First-principles data

Within DFT (PBE), orthorhombic BaI$_2$(001) (Pnma) (5.4 Å film) is found to have an average nearest-neighbor distance of 3.485 Å, a z$_{max}$ − z$_{min}$ of the slab's atomic positions of 3.421 Å and a minimum interatomic distance of 3.485 Å.

GaAl$_3$As$_4$(010) (Cm) (6.0 Å film) was studied in DFT-LDA, where its average nearest-neighbor distance equals 2.418 Å, its z$_{max}$ − z$_{min}$ of the slab's atomic positions equals 4.412 Å and its minimum interatomic distance equals 2.386 Å.

Within DFT (PBE), MnFeNi$_2$(100) (I$\bar{4}$m2) (3.6 Å film) is found to have an average nearest-neighbor distance of 2.392 Å, a z$_{max}$ − z$_{min}$ of the slab's atomic positions of 2.544 Å and a minimum interatomic distance of 2.363 Å.

Within DFT (PBE), MnIrB$_4$(110) (Pmm2) (9.7 Å film) (remark: doubtful) is found to have an average nearest-neighbor distance of 1.859 Å, a z$_{max}$ − z$_{min}$ of the slab's atomic positions of 7.986 Å and a minimum interatomic distance of 1.673 Å.

The (001) surface of SrCaSi (Pnma) (9.0 Å film) was studied in DFT (PBEsol), where its average nearest-neighbor distance equals 3.008 Å, its z$_{max}$ − z$_{min}$ of the slab's atomic positions equals 7.574 Å and its minimum interatomic distance equals 2.942 Å.

Within DFT (r2SCAN), KO$_3$Cl phase II(11$\bar{2}$0) (R3m) (14.3 Å film) is found to have an average nearest-neighbor distance of 1.755 Å, a z$_{max}$ − z$_{min}$ of the slab's atomic positions of 13.24 Å and a minimum interatomic distance of 1.490 Å.

A 2D sheet of ZrSn$_2$PtSe$_8$ (P2/m) (1 layer) was studied in r²SCAN+D3(BJ), where its average nearest-neighbor distance equals 2.599 Å, its thickness t measured between outermost atomic centres equals 3.211 Å, its length of lattice vector a equals 6.586 Å and its lattice parameter b equals 7.475 Å.

Within r²SCAN+D3(BJ), a sheet of WMoS2Te2 (Cm) (2 layers) is found to have an average nearest-neighbor distance of 2.503 Å, a thickness t measured between outermost atomic centres of 10.59 Å and an average interlayer spacing of 6.905 Å.